First-principles data

Calculations on arsenolite (arsenious oxide) with r2SCAN+rVV10 yield a mass density of 4.04 g cm⁻³, a formation energy with respect to competing phases of 8 meV/atom and a cohesive energy per atom of 4.20 eV/atom. Experiment gives it a density of 3.87 g/cm³ (cubic) and a cohesive energy of 4.1007 eV per atom (arsenolite, 0 K).